According to r2SCANh, Sc2CS (R3m) (+2% biaxial strain in the (0001) plane, other dimensions held) has a computed lowest direct band-gap energy E_dir of 1.543 eV. At the MGGAC level, BeCd2ZnS4 (R3m) (-1.2% uniaxial strain along [11-20]) shows a computed lowest direct band-gap energy E_dir of 2.482 eV. According to DD-RSH-CAM, Cs3PS3 (R3m, #160) has a computed lowest direct band-gap energy E_dir of 4.440 eV. At the SCAN0 level, HgCdMg2S3Se (Pm, #6) shows a computed lowest direct band-gap energy E_dir of 2.929 eV.